First-principles data

compound	case	method	remark	shortest N-Hf bond length between adsorbate and surface [Å]	largest Δd(N-H) on adsorption [Å]
NH2 adsorbed on fluorinated monoclinic HfO2(-111), with 18.3 F per nm²	coverage 0.76 per nm², intact	r2SCAN+rVV10	the surface is metastable, as it has a lower form; a bond of the surface opens	2.35	-0.006